Si-site vacancy with H added, near the interface of SiO2 on the polar faces of 4H-SiC, depth 0.7 Å in the 4H-SiC, SiO2 on Si-face (0001), interface 1
functional: HSE06
remark: one site in one model
net spin moment (charge state 0): 1 μB
length of the H atom's shortest bond, to C (charge state 0): 1.096 Å
intrinsic atomic orbital (IAO) charge of the H atom (charge state 0): 0.22 e
largest Hirshfeld spin of one atom, on C (charge state 0): 0.59 μB